Computed values

Compound & System & Theory & Remark & Mean anion travel with respect to the cation sublattice [Å] & Average effective charge carried by an anion during switching [e] \\
\hline
Al,Nb-codoped polar orthorhombic HfO$_{2}$ (Pca2₁) with 6.25% Al and 6.25% Nb on the cation sites & (001) film at -2% biaxial strain, one quasi-random Hf28Al2Nb2O64 cell, uniform polarization reversal with oxygen crossing the cation planes, through Pbcm & r2SCAN+rVV10 & - & 0.714 & -1.97 \\
polar Pca2₁ phase of HfO$_{2}$ with 6.25 cat.% Sc and compensating vacancies on 1.56% of O sites & (001) film at +1% biaxial strain, one quasi-random Hf30Sc2O63 cell, uniform polarization reversal with the polar and spacer layers swapping roles & r2SCAN+rVV10 & - & 0.528 & -1.91 \\
Sc,V-codoped polar orthorhombic ZrO$_{2}$ (Pca2₁) with 6.25% Sc and 6.25% V on the cation sites & stress-free, one quasi-random Zr28Sc2V2O64 cell, uniform polarization reversal through the tetragonal structure & r2SCAN+rVV10 & - & 0.458 & -1.93 \\
polar orthorhombic (Pca21) HfO2 with Be on 3.12% of the cation sites and compensating vacancies on 1.56% of the O sites & (001) film at 0% biaxial strain, one quasi-random Hf31BeO63 cell, uniform polarization reversal with the polar and spacer layers swapping roles & r2SCAN+rVV10 & - & 0.500 & -1.99 \\
wz-GaN:Zn,Si with 8.33% Zn and 8.33% Si as percentages of all cation sites & (0001) film at +2% biaxial strain, one quasi-random Ga40Zn4Si4N48 cell, uniform polarization reversal through the layered hexagonal structure & r2SCAN+rVV10 & - & 1.210 & -3.04 \\
wurtzite-type AlN containing Hf at 6.25% of cation sites and charge-balancing cation vacancies at 2.08% of cation sites & (0001) film at +3% biaxial strain, one quasi-random Al44Hf3N48 cell, uniform polarization reversal through the layered hexagonal structure & r2SCAN+rVV10 & - & 1.027 & -3.04 \\
polar orthorhombic (Pca21) ZrO2 with Si on 3.12% of the cation sites and Ti on 3.12% of the cation sites & stress-free, one quasi-random Zr30SiTiO64 cell, uniform polarization reversal through the tetragonal structure & r2SCAN+rVV10 & the polar phase is strongly distorted & 0.432 & -1.96 \\
Sr,Ta-codoped polar orthorhombic ZrO$_{2}$ (Pca2₁) with 6.25% Sr and 12.5% Ta on the cation sites & stress-free, one quasi-random Zr26Ta4Sr2O64 cell, uniform polarization reversal with oxygen crossing the cation planes, through Pbcm & r2SCAN+rVV10 & - & 0.781 & -2.00 \\